DFT results

* ordered Ta2.5Nb2.5Ge3 [Cm], +2.4% shear strain between [010] and [100]: GGA-PBE density of states N(E) averaged over approximately E_F ± 0.4 eV 0.393 states/eV per atom
* InGa3O6 [Cm], +3% biaxial strain in the (010) plane: GGA-PBE distance from Ga to its farthest first-shell neighbor 2.210 Å, ε_⊥ (normal to the (010) plane) -1.589 %
* ordered Cd0.5Zn0.5Se [P3m1], at 6 GPa: GGA-PBE electron effective mass 0.09 m_e
* ordered In0.5Ga0.5As0.5Sb0.5 [R3m]: r²SCAN (remark: without LO-TO splitting) top zone-centre optical mode 242 cm-1
* 2H-carborundum [P6_3mc], +0.75% biaxial strain in the (0001) plane: HSE06@PBE theoretical minimum direct band gap 4.969 eV; vs lab value: unstrained SiC (3C, F-43m): smallest direct gap = 6.0 eV (298 K)
* NdFe4Co5Si4 [I4/mcm]: GGA-PBE formation enthalpy -0.41 eV per atom
* Sr2SnS4 [Ama2], -1.2% biaxial strain in the (010) plane: mBJ (remark: doubtful) hole effective mass (harmonic mean over directions) 1.540 m_e
* Sc2AlBi3 [P-6m2]: optB88-vdW average volume per atom 28.3 Å3/atom
* In3GaP4 [P-43m], -3% biaxial strain in the (001) plane, other dimensions held: GLLB-SC hole effective mass (harmonic mean over directions) 0.237 m_e
* RbBiO3 [Pm-3m], -1.6% uniaxial strain along [110]: GGA-PBE theoretical bandgap energy 0.00 eV
* MnCo3PbSi3 [R3]: r²SCAN density of states N(E) averaged over approximately E_F ± 0.2 eV 0.555 states/eV per atom, spin polarization around the Fermi energy -53.25 %, maximum spin magnetic moment on a single atom 2.400 Bohr magnetons
* Sr2ZrRuO6 [Amm2], at 2 GPa: GGA-PBEsol density of states N(E) averaged over approximately E_F ± 0.2 eV 0.423 states/eV per atom, spin polarization around the Fermi energy 9.31 %, maximum spin magnetic moment on a single atom 0.543 Bohr magnetons